First-principles data

formula	symmetry	system	functional	remark	result	measured
Al2N4SnZn	I-4, tetragonal	-	DFT (r2SCAN)	-	calculated density 5.168 g/cm3; average nearest-neighbor distance 1.932 Å; lattice parameter a 4.572 Å; lattice parameter c 9.040 Å; average distance from the Al site to its 4 nearest neighbors 1.891 Å	-
AuLaNaSb	F-43m, cubic	-	DFT (r2SCAN)	-	calculated density 7.438 g/cm3; average nearest-neighbor distance 3.266 Å; lattice parameter a 7.543 Å; average distance from the Sb site to its 8 nearest neighbors 3.266 Å	-
As2GeMg2P2Pb	C2, monoclinic	-	DFT (r2SCAN)	-	calculated density 4.399 g/cm3; average nearest-neighbor distance 2.454 Å; lattice parameter a 8.380 Å; cell length b 11.54 Å; lattice parameter c 5.903 Å; lattice parameter β (conventional cell) 134.4 deg	-
Sn2Te6Ti	C2/m, monoclinic	-	rVV10	-	calculated density 6.100 g/cm3; average nearest-neighbor distance 2.904 Å; lattice parameter a 14.73 Å; cell length b 4.079 Å; lattice parameter c 9.584 Å; lattice parameter β (conventional cell) 96.69 deg	-
ordered EuS0.25Te0.75	C2/m, monoclinic	-	DFT-PBEsol	-	calculated density 7.047 g/cm3; average nearest-neighbor distance 3.033 Å; lattice parameter a 14.61 Å; cell length b 4.386 Å; lattice parameter c 7.647 Å; lattice parameter β (conventional cell) 100.3 deg	-
AlCl6Cr	R-3, rhombohedral	-	hybrid DFT (HSE06)	-	calculated density 2.922 g/cm3; average nearest-neighbor distance 2.341 Å; lattice parameter a 5.984 Å; lattice parameter c 16.03 Å; average distance from the Cl site to its 2 nearest neighbors 2.352 Å	-
nickel(II) orthosilicate (Ni2SiO4)	Fd-3m, cubic	+1.6% biaxial strain in the (110) plane	hybrid DFT (HSE06)	-	calculated density 5.239 g/cm3; average nearest-neighbor distance 1.778 Å; min. Si–1NN distance 1.661 Å; maximum first-shell Si–neighbour separation r_max 1.663 Å; strain perpendicular to the (110) plane -1.244 %	unstrained Ni2SiO4 (spinel, Fd-3m): density 5.35 g/cm³
CHf4NV2	P-3m1, trigonal	-	DFT (r2SCAN)	-	calculated density 11.06 g/cm3; average nearest-neighbor distance 2.423 Å; lattice parameter a 3.182 Å; lattice parameter c 14.41 Å; average distance from the Hf site to its 3 nearest neighbors 2.270 Å	-
Ba2O6PdTi	Fm-3m, cubic	-	DFT (r2SCAN)	-	calculated density 6.800 g/cm3; average nearest-neighbor distance 2.151 Å; lattice parameter a 8.004 Å; average distance from the Ti site to its 6 nearest neighbors 1.974 Å	-
ordered In0.5Ga0.5SbP2	Amm2, orthorhombic	-	DFT (r2SCAN)	-	calculated density 5.274 g/cm3; average nearest-neighbor distance 2.521 Å; lattice parameter a 5.330 Å; cell length b 7.860 Å; lattice parameter c 8.297 Å; average distance from Sb to its 4 nearest neighbors 2.635 Å	-
FeV2	Fmmm, orthorhombic	-	DFT (r2SCAN)	doubtful	calculated density 6.974 g/cm3; average nearest-neighbor distance 2.495 Å; lattice parameter a 2.963 Å; cell length b 4.144 Å; lattice parameter c 12.23 Å; average distance from the Fe site to its 12 nearest neighbors 2.642 Å	-
PdAuO2	P2/m	-	DFT (r2SCAN)	-	calculated density 10.11 g/cm3; average nearest-neighbor distance 2.060 Å; average distance from Au to its 4 nearest neighbors 2.154 Å	-